Calculated properties

- solid Mo(iPr-amd)(C5Me5)(C3H9NSi) (C3H9NSi has SMILES C[Si](C)(C)[N-2]), molecular crystal in the P21/c structure, primitive cell of 8 formula units: rev-vdW-DF2 mean bond length ⟨d(Mo–N)⟩ 2.018 Å, mean bond length ⟨d(Mo–C)⟩ 2.370 Å, closest approach of hydrogen atoms in different molecules 2.04 Å, closest approach of carbon atoms in different molecules 3.29 Å, shortest intermolecular C···H distance 2.75 Å